DD-RSH-CAM with spin-orbit coupling predicts that La2SiN3 in C2/m has a computed band gap of 1.3 eV.
r2SCAN meta-GGA gives orthorhombic MnCoGe in Pnma a computed band gap of 0.0 eV.
HSE06 hybrid DFT gives orthorhombic Dy(CN2)F in Cmcm (remark: 4f levels left out) a computed band gap of 4.1 eV.
In the lab, HfSiO4 (amorphous) shows a band gap of 6.0 eV. an optimally tuned hybrid with spin-orbit coupling predicts that zircon-type HfSiO4 has a computed band gap of 8.5 eV.
HSE06 hybrid DFT gives tetragonal KO3 in I4/mcm a computed band gap of 3.4 eV.
HSE06 hybrid DFT gives BaGeO3 in I41/a a computed band gap of 3.4 eV.
Experimentally, Cu2MgSiS4 (Pmn21) has a band gap of 3.2 eV (orthorhombic). r2SCAN meta-GGA predicts that Cu2MgSiS4 in Pmn21 has a computed band gap of 2.2 eV.
r2SCAN meta-GGA predicts that trigonal Sc3CuGa2 in P-3m1 has a computed band gap of 0.0 eV.
G0W0 with spin-orbit coupling gives monoclinic Ga2Se5 in C2/m a computed band gap of 2.0 eV.
an optimally tuned hybrid with spin-orbit coupling predicts that tetragonal RbLa2Ti2TaO10 in P4mm has a computed band gap of 4.4 eV.
r2SCAN meta-GGA predicts that tetragonal MgHgTe2 in I-42d has a computed band gap of 1.2 eV.
HSE06 hybrid DFT predicts that orthorhombic PrScS3 in Pnma (remark: 4f levels left out) has a computed band gap of 2.9 eV.
HSE06 hybrid DFT predicts that tetragonal HfTe4 in P4/mcc has a computed band gap of 0.0 eV.
HSE06 hybrid DFT predicts that rhombohedral LuAuO2 in R-3m has a computed band gap of 3.5 eV.
HSE06 hybrid DFT predicts that CuZn2AlSe4 in I-42m has a computed band gap of 2.2 eV.
HSE06 hybrid DFT predicts that Mg2Cd3TeS4 in Cm has a computed band gap of 1.8 eV.